## bare (100) face of W, one impact of a neutral 25 eV He atom, incident along the normal, on a line that passes 1.19 Å from W at the top and 1.11 Å from W 1.5 Å below the top, slab at 0 K, at the moment of the greatest force on the projectile
DFT-r2SCAN results
remark: not checked against measurements; one trajectory, not a mean
E_pot − E_pot(slab at rest, projectile at ∞): 20.14 eV

## Cu self-diffusion along the Σ9 (221)[1-10] symmetric tilt grain boundary in fcc Cu
RPBE results
remark: the same calculation in r2SCAN missed its lab check
v_Cu migration energy, [1-10] direction: 0.22 eV
v_Cu migration energy, [11-4] direction: 0.22 eV
Cu self-interstitial migration energy along [1-10]: 0.20 eV
Cu self-interstitial migration energy along [11-4]: 0.34 eV

## interstitial H near the interface of HfO₂/SiO₂ on Si(110), 1.7 Å into the amorphous SiO2 from interface 4, the lower (110) face of Si against SiO2, bonded to 1 O at charge +1, bonded to 2 Hf at charge -1
DFT-HSE06 results
remark: one site in one model; its depth differs with its charge; this method missed its lab check; includes rebonding
ΔQ (+1/-1): 10.4 amu^½ Å

## gas-phase conversion of WCl₆ to W(CH₃O)Cl₅ via protonolysis by CH₃OH with release of HCl
transition-state theory with Eckart tunneling on PW6B95-D3(BJ)//ωB97X-D3(BJ) (ωB97X-V for some structures) results
remark: the same calculation in ωB97M-V missed its lab check on rates; part of the path wasn't followed, so the barrier may be higher
decadic logarithm of the reaction rate constant in cm³ per molecule per second at 100 °C in the high-pressure limit: -23.7
decadic logarithm of the reaction rate constant in cm³ per molecule per second at 200 °C in the high-pressure limit: -21.6
decadic logarithm of the reaction rate constant in cm³ per molecule per second at 300 °C in the high-pressure limit: -20.1
decadic logarithm of the reaction rate constant in cm³ per molecule per second at 400 °C in the high-pressure limit: -19.1

## fragmentation of gaseous C₂H₅I into CH₂I and CH₃⁻ upon electron capture, parent molecule: iodoethane
B2GP-PLYP-D3(BJ)//ωB97X-D3(BJ) results
remark: not checked against measurements
thermochemical threshold at 0 K: 3.78 eV

## SiH₃F* on Si/Ti-terminated Ti₅Si₃(0001)
r2SCAN+rVV10//rev-vdW-DF2 results
remark: the same calculation in rev-vdW-DF2 missed its lab check on binding energies; run without spin, with rev-vdW-DF2's change with spin added; the program warned about an electronic state
harmonic-oscillator adsorption free energy at 10 Pa, 200 °C: -1.47 eV
harmonic-oscillator adsorption free energy at 10 Pa, 300 °C: -1.21 eV
harmonic-oscillator adsorption free energy at 10 Pa, 400 °C: -0.95 eV

## V_O centre in the near-interface region of the SiO₂/4H-SiC(1-100) system, z = 0.3 Å into a-SiO₂ (z = 0 at interface 2), bonding neighbors: 2 Si
DFT-HSE06 results
remark: one site in one model; a metastable level; this method missed its lab check
ε(+1/0) − E_VBM, a-SiO₂: 2.61 eV
E_CBM(a-SiO₂) − ε(+1/0): 4.86 eV

## reaction Mo(C6H6)2* → Mo(cyclo[CCHCHCHCHCH])(C6H6)* + H* on Mo(110) precovered with 11.4 O per nm², periodic surface cell of 1.75 square nanometres
harmonic transition-state theory on optB88-vdW//rev-vdW-DF2 results
remark: the same calculation in rev-vdW-DF2 missed its lab check on clean surfaces' barriers; includes a transfer of charge that depends on the cell, and is probably overstated; the layer has a lower arrangement that the search missed; the barrier may be too high, as the path starts above the reactants' lowest state; the layer rearranges into a higher form than its reference, and a lower one may exist
log10 k_fwd (s⁻¹) at 200 °C: -0.5
log10 k_fwd (s⁻¹) at 300 °C: 1.8
log10 k_fwd (s⁻¹) at 400 °C: 3.4